Computed values

Task: estimate the r2SCAN+rVV10 result for AgIn2AsTe2 in I-4m2.
Answer: modulus of rigidity 17 GPa and Young's modulus of elasticity 45 GPa

Task: estimate the r2SCAN+U result for CuO in C2/c.
Answer: modulus of rigidity 46 GPa and Young's modulus of elasticity 127 GPa

Task: estimate the r2SCAN result for LuIrO4 in C2/m.
Answer: formation enthalpy -2.11 eV/atom

Q: What does r2SCAN give for W3SiN6 in P-62m?
A: The formation enthalpy is -0.66 eV/atom.

Q: What does r2SCAN+U give for ZnNi2GeO5 in Imma?
A: The net magnetization is 0.00 μB per atom.

Task: estimate the r2SCAN result for Nb2MoO6 in P2/c.
Answer: cell volume per atom 11.3 A^3/atom

Q: What does r2SCAN give for CsAgI2 in C2/c?
A: The cell volume per atom is 45.6 A^3/atom.

Q: What does HSE06 give for Ca2FeNbO6 in P1?
A: The theoretical minimum direct band gap is 2.92 eV.

Task: estimate the r2SCAN+rVV10 result for UReO6 in P21/c.
Answer: D_calc 6.88 g/cm³, E_hull (compound itself excluded from the hull) 35 meV atom⁻¹ and E_coh per atom 6.36 eV/atom

Q: What does r2SCAN give for Ba2ZnAs2(100) in Ibam?
A: The ionization potential is 2.73 eV.

Q: What does r2SCAN give for Nb2V5Cu3 in P4/nmm?
A: The cell volume per atom is 13.9 A^3/atom.

When MnO (Fm-3m) is measured, the bulk modulus is 152.1 GPa (manganosite, single crystal, 298 K, adiabatic).
Task: estimate the r2SCAN+U result for manganosite (MnO).
Answer: B0 161 GPa

Q: What does r2SCAN+U give for RbAgFeF6 in Cccm?
A: The D_calc is 4.15 g/cm³ and the E_hull (compound itself excluded from the hull) is 30 meV atom⁻¹.

Q: What does r2SCAN give for SrCoMnN2 in P-1?
A: The net magnetization is 0.00 μB per atom.

Q: What does r2SCAN+rVV10 give for Zn2AuSbO6 in P42/mmc?
A: The net magnetization is 0.00 μB per atom.

Task: estimate the r2SCAN result for MgNiTi4N6 in P21/m.
Answer: formation enthalpy -1.46 eV/atom

Task: estimate the r2SCAN+DMFT at 600 K with a fixed double counting, paramagnetic result for Mg3VNiCu in F-43m (double counting: fixed, bands: r2scan, kelvin: 600).
Answer: DMFT gap in the paramagnetic phase 0.0 eV, largest PM-state long-lived site magnetic moment along one axis calculated with DMFT 1.39 Bohr magnetons and largest instantaneous local magnetic moment along one axis from DMFT 2.37 Bohr magnetons

Q: What does r2SCAN give for B5C2 in C2/c?
A: The modulus of rigidity is 293 GPa and the Young's modulus of elasticity is 643 GPa.

Q: What does r2SCAN give for HfV in R-3m?
A: The formation enthalpy is 0.03 eV/atom.

Q: What does r2SCAN+rVV10 give for LaCuSiTe4 in Cc?
A: The formation enthalpy is -0.71 eV/atom.

Task: estimate the r2SCAN+rVV10 result for Si2Bi2Se in P2/m.
Answer: formation enthalpy -0.10 eV/atom

Task: estimate the r2SCAN result for V3Mn2Co in P-3m1.
Answer: cell volume per atom 12.0 A^3/atom

Task: estimate the r2SCAN result for Ca2CoFe2N3 in Pccn.
Answer: theoretical minimum direct band gap 0.46 eV

Q: What does r2SCAN+rVV10 give for Co2PdBi in Pmc21?
A: The D_calc is 11.21 g/cm³, the E_hull (compound itself excluded from the hull) is 68 meV atom⁻¹, the E_coh per atom is 4.33 eV/atom and the N(EF) is 0.58 per eV per atom.

Task: estimate the r2SCAN+U result for Co5AsO8 in R-3m.
Answer: formation enthalpy -1.34 eV/atom

Task: estimate the r2SCAN+rVV10 result for PtIrBr7 in Pnma.
Answer: net magnetization 0.00 μB per atom

Q: What does r2SCAN give for Co3Rh5 in P-4m2?
A: The net magnetization is 1.41 μB per atom.

Task: estimate the r2SCAN result for the (10-2) surface of Cu4Ti3S6 in P21/m.
Answer: E_vac − EF 4.33 eV

Q: What does r2SCAN give for SrAl2SiO3N2 in P212121?
A: The net magnetization is 0.00 μB per atom.

Q: What does r2SCAN give for BaZn2S3 in Pmmm?
A: The D_calc is 4.50 g/cm³, the E_hull (compound itself excluded from the hull) is 223 meV atom⁻¹ and the E_coh per atom is 3.56 eV/atom.

Task: estimate the r2SCAN result for Y2Th2Cr8Al5GeC6 in Amm2.
Answer: B0 122 GPa

Task: estimate the r2SCAN result for Mn2Au3Si in P21/m.
Answer: D_calc 11.54 g/cm³, E_hull (compound itself excluded from the hull) 47 meV atom⁻¹, E_coh per atom 3.80 eV/atom and N(EF) 0.24 per eV per atom